Calculations on trigonal Pb2Sb2Te4S (space group P-3m1, No. 164) with r²SCAN+rVV10 yield a formation enthalpy of -0.32 eV atom⁻¹.
Calculations on rhombohedral SrCa2V2O8 (space group R-3, No. 148) (temperature: 300) with hybrid DFT (HSE06) yield a lattice contribution to the thermal conductivity at 300 K, maximum over all directions (Boltzmann transport, HSE06) of 1.93 W/m-K, an isotropic average of κl at 300 K in the absence of isotopic disorder (HSE06 Boltzmann transport calculation) of 1.65 W/m-K, a 4-phonon scattering normalised by total scattering for heat-transporting modes at 300 K (phonon Boltzmann equation, HSE06 hybrid DFT) of 22.4 %, a κ-weighted median phonon MFP (HSE06, BTE, 300 K) of 2.3 nm, a κph(300 K) along a from HSE06 Boltzmann transport calculations of 1.51 W/m-K and a b-axis lattice thermal conductivity at 300 K (HSE06, phonon BTE) of 1.51 W/m-K.